Calculations on the etch step Cl2(g) → Cl (on a further Ge) + Cl (on a further Ge), with the surface's Ge-Ge and Ge-Ge parted, and Ge-F formed (the first reaction of Cl2 near the Ge-Ge back bond of (*Ge)GeF3; once the site has reacted with 2 F2) on Ge(111) with one F on each top Ge atom (surface area of 1.25 nm² per cell) with r²SCAN+rVV10 (remark: a ligand bridges two atoms, which the equation doesn't show; an adsorbed atom starts beneath the surface) yield a change in zero-point energy from the separated reactants to the product of 0.02 eV.
With r²SCAN+rVV10, we obtain for the etch step (*Si)SiF3 + F(g) → *Si• + SiF4(g) (F• breaking the last Si-Si back bond; once the site has reacted with 2 F2) on Si0.5Ge0.5(100)-(2×1), with one F on each dimer atom (at a site where one Si atom starts bonded to F at 1.56, F at 1.58, F at 1.59, Si at 2.34 Å, 1.22 nm² cell) (remark: one random arrangement of the alloy) a ZPVE correction to ΔE$_{rxn}$ (separated products relative to separated reactants) of 0.05 eV.
Calculations on the etch step (*N)2(*NH)SiF + HF(g) + HF(g) → (*N)(*NH)SiF2 + *NH + HF(g) (HF breaking the Si-N back bond (to *N), with a second HF as the proton's relay) on NH$_2$/NH-terminated β-Si$_3$N$_4$(0001) (6.0 and 6.0 nm⁻², respectively) (surface area of 1.50 nm² per cell) with r²SCAN+rVV10 yield a ZPVE correction to ΔE$_{rxn}$ (separated products relative to separated reactants) of 0.12 eV.
With r²SCAN+rVV10, we obtain for the ligand transfer F* + SiHCl(CH3)2 → Cl* + SiHF(CH3)2, which hands Cl to a top Li atom (originally bonded to 5 F) on LiF(100) (surface area of 1.18 nm² per cell) (remark: the product has a lower form) a ZPVE correction to ΔE$_{rxn}$ (separated products relative to separated reactants) of 0.04 eV.